Simulation summary

When Sc2Ge2Se5 in P-3m1 is calculated with rev-vdW-DF2, the mass density is 4.956 g/cc, the mean nearest-neighbour distance is 2.717 angstrom, the a is 3.913 angstrom, the cell length c is 15.92 angstrom and the mean first-shell distance ⟨R⟩ for the Se site is 2.772 angstrom.